With r²SCAN, we obtain for Ni in an interstitial position in sapphire (alumina) (μ_tot(q = +3) = 1 μB, μ_tot(q = +2) = 2 μB) (remark: from an extrapolated curve; such values missed their lab check) a relaxation energy (charge +3, from the geometry of charge +2) of 1.16 eV and a Huang Rhys factor (charge +3, from the geometry of charge +2) of 16.